First-principles data

HSE06 run on aluminum monoxycarbide (Al2CO) in I-42d, tetragonal, +2% uniaxial strain along [100], other dimensions held finished: calculated band gap = 2.9 eV